DFT results

| Crystal | Space group | Functional | Remark | Result |
|---|---|---|---|---|
| Ti3TaC2 | R-3m | AM05 | - | DOS near EF (about ±0.4 eV) 0.652 states/eV per atom |
| VAu | P2/m | GGA-PBEsol | doubtful: the cells may differ in a second way, such as a distortion that only some of them made, so their differences needn't come from the stated change | DOS near EF (about ±0.4 eV) 1.088 states/eV per atom; ω_max(Γ) of the simulation cell 251.5 1/cm |